formation of [AuBr₄]⁻ from [AuBr₃(H₂O)] and Br⁻ in water with release of H₂O
functional: PBE0-D3(BJ)/SMD//B3LYP-D4 with 12 explicit outer waters
remark: the same calculation in ωB97M-V/SMD missed its lab check; the method's mean absolute error on like measurements is 2.2 log units
log10 of the binding constant at 25 °C: 6.6

the aqueous equilibrium [Ga(NH3)4(H2O)2]³⁺ + NH3 ⇌ [Ga(NH3)5(H2O)]³⁺ + H2O
functional: r²SCAN-D4/SMD//B3LYP-D4 with no outer waters
remark: the same calculation in ωB97M-V/SMD missed its lab check; the method's mean absolute error on like measurements is 8.8 log units
log10 of the binding constant at 25 °C: 5.4